Simulation summary

surface-hydroxylated m-HfO<sub>2</sub>(-111) (2.3 OH_t and 2.3 OH_br per nm²), surface Hf atom (bonded to 6 O, and to Cl of the adsorbate; 1.6 Å below the adsorbate-free surface's top heavy atom; one of 2 alike) beside intact adsorbed AlMeCl2, surface coverage 0.76 nm⁻²
functional: r2SCAN on r2SCAN+rVV10 geometries
remark: a bond of the surface opens
ground-state Bader charge of Hf: 2.64 e
Hf Bader charge (core-hole state, incl. hole charge): 2.77 e
max–min spread in initial-state Hf 4f7/2 chemical shifts among like atoms: 0.22 eV